Simulation summary

| Compound | Symmetry | System | Functional | Remark | N(E) within ~0.4 eV of E_F [states/eV per atom] |
|---|---|---|---|---|---|
| Au7 Cu2 | P-31m, trigonal | Pt substituting for Au (next to 6 Au and 6 Cu), 1 out of 21 | hybrid DFT (HSE06) | doubtful | 0.191 |